cubic LiNbRuSi [F-43m] was studied in DFT (r2SCAN), where its theoretical energy gap equals 0.46 eV.
Within DFT (r2SCAN), monoclinic MnSeO5 [C2/c] is found to have a theoretical energy gap of 0.16 eV.
Within DFT (r2SCAN), trigonal Ag8CuSb3 [P3m1] is found to have a theoretical energy gap of 0.00 eV.
hexagonal MoAu5 [P-62m] (+1% biaxial strain in the (0001) plane) was studied in DFT (r2SCAN), where its theoretical energy gap equals 0.00 eV.
Within SCAN, ilmenite-type ZnGeO3 is found to have a theoretical energy gap of 3.06 eV.
orthorhombic C2N2Te3 [Pnma] (at 0.5 GPa) was studied in evGW0@PBEsol, where its theoretical energy gap equals 2.90 eV.
tetragonal CaLaSe2 [P4/mmm] was studied in hybrid DFT (HSE06), where its theoretical energy gap equals 0.00 eV.
Within hybrid DFT (HSE06), monoclinic Ca2NiN2 [C2/m] (+1% uniaxial strain along [010], other dimensions held) (remark: doubtful) is found to have a theoretical energy gap of 0.68 eV.